[r2SCAN on r2SCAN+rVV10 geometries] freestanding HfO2 membrane with (111) faces and 5 cation layers, derived from the polar oIII polymorph (Pca2_1), polar axis c, with 2 H2O taken up on each face per 45 Å² cell (remark: the same calculation in r2SCAN+rVV10 missed its lab check; includes the effect of the field from its faces' net charge): adsorption energy per H2O relative to the bare film (negative if favorable) = -1.440 eV
[PBEsol on r2SCAN+rVV10 geometries] freestanding (100)-oriented tetragonal ZrO2 (P42/nmc) thin film with a thickness of 8 cation layers, indexed on a 3.6 × 3.6 × 5.2 Å cell, with 1 HCl taken up on each face per 37 Å² cell (remark: not checked against measurements; rough, as the bare film leaves this phase): adsorption energy per HCl relative to the bare film (negative if favorable) = -1.626 eV
[r2SCAN+rVV10] freestanding Hf0.5Zr0.5O2 membrane with (001) faces and 4 cation layers, derived from the polar oIII polymorph (Pca2_1), polar axis c, Hf and Zr in alternate planes, with 2 H2O taken up on each face per 26 Å² cell, faces named by its polarization as cut (remark: this method missed its lab check; the film left that phase as it relaxed, and what it became depends on the search; rough, as the bare film leaves this phase): adsorption energy per H2O relative to the bare film (negative if favorable) = -1.597 eV
[LDA on r2SCAN+rVV10 geometries] free-standing wurtzite (P6_3mc) ZnO(0001) slab with 6 cation layers, 2×2 cell, with 2 × (NH2⁻ added on the positive face and H⁺ added on the negative face) per 36 Å² cell (remark: not checked against measurements; rough, as the bare film leaves this phase): NH3 adsorption energy per pair of charges placed on the faces, relative to the clean slab (negative if exothermic) = -1.970 eV
[one-shot HSE06 on r2SCAN+rVV10 orbitals and geometries] free-standing wurtzite (P6_3mc) AlN(0001) slab with 2 cation layers, 2×2 cell, with 3 × (F⁻ added on the positive face and H⁺ added on the negative face) per 33 Å² cell (remark: not checked against measurements; rough, as the bare film leaves this phase): HF adsorption energy per pair of charges placed on the faces, relative to the clean slab (negative if exothermic) = -1.967 eV